DFT results

Si4Ge5C (R3m) | PBEsol | DOS within ~0.2 eV of EF 0.058 states/eV per atom